Simulation summary

compound & space group & case & theory & maximum first-shell Ir–neighbour separation r_max [angstrom] & relative volume change [%] \\
\hline
NbRu2IrO8 & Imm2 & at 5 GPa & r2SCAN & 1.987 & -1.768 \\